DFT results

- tetragonal La₄Sn₂O (I4/mmm), (100) facet, 9.6 Å thick film: HSE12s (remark: doubtful: it includes the strain energy of another functional's geometry) specific surface energy 0.9 J m-2
- IrO3 (R-3c), (11-20) surface, 12.0 Å film: vdW-DF2 (remark: doubtful: it includes the strain energy of another functional's geometry) specific surface energy 1.0 J m-2
- cubic Y₂FeGa₆ (Fm3̄m), (111) facet, 9.9 Å thick film: PET-OMat-S (machine-learned potential) specific surface energy 1.0 J m-2
- monoclinic MnFe₃Co (Cm), (010) facet, 5.9 Å thick film: HSE06 (remark: doubtful: it includes the strain energy of another functional's geometry) specific surface energy 2.1 J m-2
- Hf6In2N (P-3m1), (0001) surface, 20.4 Å film: r²SCAN specific surface energy 1.9 J m-2
- rhombohedral Cd₂HgO₃ (R3̄m), (112̄0) facet, 6.8 Å thick film: vdW-DF2 specific surface energy 0.8 J m-2
- Fe2Co (P-3m1), (10-10) surface, 3.4 Å film: SevenNet-l3i5 (machine-learned potential) (remark: doubtful) specific surface energy 2.3 J m-2
- RhPd8 (I4/mmm), (100) surface, 8.2 Å film: HSE06 (remark: doubtful: it includes the strain energy of another functional's geometry) specific surface energy 1.6 J m-2
- tetragonal Mg₂ZrRh (I4/mmm), (100) facet, 4.3 Å thick film: r²SCAN specific surface energy 1.3 J m-2
- tetragonal ScAuAg (P4/mmm), (110) facet, 5.0 Å thick film: r2SCAN+SOC (remark: doubtful: it includes the strain energy of another functional's geometry) specific surface energy 1.2 J m-2
- tetragonal SrCa₂Ga (P4/mmm), (110) facet, 10.6 Å thick film: HSE06 (remark: doubtful: it includes the strain energy of another functional's geometry) specific surface energy 0.5 J m-2
- tetragonal MoNi₄ (I4/m), (101) facet, 6.0 Å thick film: PET-OMat-S (machine-learned potential) specific surface energy 2.8 J m-2
- IrNi5 (Amm2), (010) surface, 7.6 Å film: LDA (remark: doubtful: it includes the strain energy of another functional's geometry) specific surface energy 3.3 J m-2
- rhombohedral Mg₃TiRh₄ (R3̄m), (101̄0) facet, 3.8 Å thick film: r²SCAN specific surface energy 2.0 J m-2
- tetragonal V₂MoAu (P4/nmm), (001) facet, 12.3 Å thick film: BEEF-vdW (remark: doubtful: it includes the strain energy of another functional's geometry) specific surface energy 1.0 J m-2
- orthorhombic HfTi₂C (Cmmm), (100) facet, 9.2 Å thick film: PBEsol specific surface energy 2.1 J m-2
- rhombohedral KAsF₆ (R3̄m), (112̄0) facet, 11.2 Å thick film: r²SCAN specific surface energy 0.1 J m-2
- orthorhombic Fe₅As (Cmmm), (010) facet, 17.8 Å thick film: BEEF-vdW (remark: doubtful: it includes the strain energy of another functional's geometry) specific surface energy 2.7 J m-2
- SrBiAs (Cmcm), (001) surface, 6.5 Å film: MACE-MPA-0 (machine-learned potential) specific surface energy 0.4 J m-2
- HoRu2Si2 (I4/mmm), (100) surface, 4.1 Å film: PBEsol+SOC specific surface energy 2.3 J m-2
- Hf2TiC2 (C2/m), (100) surface, 9.5 Å film: LDA (remark: doubtful: it includes the strain energy of another functional's geometry) specific surface energy 2.9 J m-2
- cubic TaMn₂Ge (Fm3̄m), (110) facet, 8.3 Å thick film: r2SCAN+rVV10 specific surface energy 1.8 J m-2
- hexagonal ScInS₂ (P6₃/mmc), (112̄0) facet, 3.7 Å thick film: PBEsol specific surface energy 0.5 J m-2
- K2CN2 (C2/m), (100) surface, 5.4 Å film: PBEsol specific surface energy 0.2 J m-2
- hexagonal Zr₄ZnGaC₂ (P6̄m2), (112̄0) facet, 8.2 Å thick film: PBEsol specific surface energy 1.9 J m-2
- cubic BaSr (Fd3̄m), (001) facet, 9.6 Å thick film: r2SCAN+SOC specific surface energy 0.3 J m-2
- hexagonal LaIrAl (P6̄2m), (101̄0) facet, 6.1 Å thick film: PET-OMat-S (machine-learned potential) specific surface energy 1.0 J m-2
- Y3Bi2S (P-3m1), (11-20) surface, 8.4 Å film: PBEsol specific surface energy 0.9 J m-2
- rhombohedral CaIr₂RhAl₄ (R3̄m), (101̄0) facet, 3.6 Å thick film: PET-OMat-S (machine-learned potential) specific surface energy 1.6 J m-2
- Ti4RuFe3 (P4/mmm), (110) surface, 6.3 Å film: r²SCAN (remark: doubtful) specific surface energy 2.5 J m-2
- hexagonal Co₅Cu (P6̄m2), (112̄0) facet, 4.9 Å thick film: MACE-MPA-0 (machine-learned potential) specific surface energy 2.4 J m-2
- orthorhombic La₂RuFeSi₄ (Amm2), (010) facet, 4.2 Å thick film: r²SCAN specific surface energy 1.7 J m-2